Within the study of doping limits (r²SCAN, against HSE06's band edges), chalcopyrite magnesium silicon arsenide is found to have an n-type doping limit (E_CBM − E_F) of 0.08 eV, an E_F − E_V at the p-type doping limit of 0.04 eV and a lesser of the p-type doping limit above E_V and the n-type doping limit below E_C of 0.04 eV.
orthorhombic CdBeTe2 (space group Pna21, #33) was studied in the study of doping limits (r²SCAN+rVV10, against HSE06's band edges), where its n-type doping limit (E_CBM − E_F) equals 0.921 eV and its E_F − E_V at the p-type doping limit equals -0.59 eV.
rhombohedral NaSr3NbO6 (space group R-3c, #167) was studied in the study of doping limits (r²SCAN, against HSE06's band edges), where its n-type doping limit (E_CBM − E_F) equals 0.30 eV and its E_F − E_V at the p-type doping limit equals 0.85 eV.
scheelite-type sodium yttrium molybdate (space group I-4, #82) was studied in the study of doping limits (r²SCAN, against HSE06's band edges), where its n-type doping limit (E_CBM − E_F) equals 0.47 eV and its E_F − E_V at the p-type doping limit equals 2.29 eV.
Within the study of doping limits (r²SCAN, against HSE06's band edges), tetragonal Ga2Te5 (digallium pentatelluride) (space group I4/m, #87) is found to have an n-type doping limit (E_CBM − E_F) of 0.38 eV, an E_F − E_V at the p-type doping limit of 0.14 eV and a lesser of the p-type doping limit above E_V and the n-type doping limit below E_C of 0.14 eV.
KTP-type KSnO(AsO4) was studied in the study of doping limits (r²SCAN, against HSE06's band edges), where its n-type doping limit (E_CBM − E_F) equals -0.07 eV.
Within the study of doping limits (r²SCAN, against HSE06's band edges), monoclinic Li2SiTe3 (space group Cc, #9) is found to have an n-type doping limit (E_CBM − E_F) of 0.91 eV.
Within the study of doping limits (r²SCAN, against HSE06's band edges), tetragonal SrCu2O2 (space group I41/amd, #141) is found to have an n-type doping limit (E_CBM − E_F) of 1.65 eV.
Within the study of doping limits (r²SCAN+rVV10, against HSE06's band edges), orthorhombic MgCd2S3 (space group Cmc21, #36) is found to have an n-type doping limit (E_CBM − E_F) of -0.43 eV, an E_F − E_V at the p-type doping limit of 0.13 eV and a larger of the doping-limit offsets E_C − E_lim(n) and E_lim(p) − E_V of 0.13 eV.
Within the study of doping limits (r²SCAN, against HSE06's band edges), orthorhombic Bi2WO6 (bismuth tungstate) (space group Aea2, #41) is found to have an n-type doping limit (E_CBM − E_F) of -0.08 eV and an E_F − E_V at the p-type doping limit of 1.33 eV.
Within the study of doping limits (r²SCAN, against HSE06's band edges), monoclinic Ca2Hf3O8 (space group C2/m, #12) is found to have an n-type doping limit (E_CBM − E_F) of 0.14 eV and an E_F − E_V at the p-type doping limit of 1.76 eV.
tetragonal TcAlGe (space group I4mm, #107) was studied in the study of doping limits (r²SCAN, against HSE06's band edges), where its n-type doping limit (E_CBM − E_F) equals 0.10 eV, its E_F − E_V at the p-type doping limit equals -0.21 eV and its larger of the doping-limit offsets E_C − E_lim(n) and E_lim(p) − E_V equals 0.10 eV.
orthorhombic GaSbO4 (gallium antimonate) (space group Cmmm, #65) was studied in the study of doping limits (r²SCAN, against HSE06's band edges), where its n-type doping limit (E_CBM − E_F) equals -0.56 eV, its E_F − E_V at the p-type doping limit equals 1.80 eV and its lesser of the p-type doping limit above E_V and the n-type doping limit below E_C equals -0.56 eV.
hexagonal MoN2 (molybdenum dinitride) (space group P-6m2, #187) was studied in the study of doping limits (r²SCAN, against HSE06's band edges), where its n-type doping limit (E_CBM − E_F) equals -0.86 eV, its E_F − E_V at the p-type doping limit equals -1.76 eV and its lesser of the p-type doping limit above E_V and the n-type doping limit below E_C equals -1.76 eV.
Within the study of doping limits (r²SCAN+rVV10, against HSE06's band edges), GeSb4Se7 (space group P-3m1) is found to have an n-type doping limit (E_CBM − E_F) of 0.32 eV, an E_F − E_V at the p-type doping limit of 0.03 eV and a lesser of the p-type doping limit above E_V and the n-type doping limit below E_C of 0.03 eV.
Within the study of doping limits (r²SCAN, against HSE06's band edges), Ag2ZnSiS4 (space group I-4) is found to have an n-type doping limit (E_CBM − E_F) of 1.189 eV and an E_F − E_V at the p-type doping limit of 0.24 eV.